First-principles data

Task: estimate the r2SCAN+rVV10 result for K$_4$CePr$_3$S$_8$ [#166].
Answer: μ_Ce (excl. Pr 4f moments) 0.99 μB

Q: What does DFT (r2SCAN) give for LaCePr2N4 [P2/m, no. 10]?
A: The μ_Ce (excl. Pr 4f moments) is 0.48 μB.

Task: estimate the r2SCAN+rVV10 result for Na$_3$CePr$_2$S$_6$ [#12].
Answer: μ_Ce (excl. Pr 4f moments) 0.99 μB

Q: What does DFT (r2SCAN) give for CePrO$_2$Te [#107]?
A: The μ_Ce (excl. Pr 4f moments) is 0.91 μB.